DFT results

Within LAK on r2SCAN geometries, an O atom (bonded to 2 Ga and 1 Zn; 3.67 Å from the defect) at interstitial H (charge -1; as a hydroxyl; nearest metals Ga at 2.2 Å, Zn at 2.3 Å, Ga at 2.7 Å, Ga at 2.7 Å and In at 3.0 Å) in a-InGaZnO4 (remark: such values missed their lab check; a learned potential made the glass; metals trap two of the electrons, and in HSE06 such forms are almost never as stable as charge +1) is found to have a NQCC C_Q for ¹⁷O of 3.94 MHz.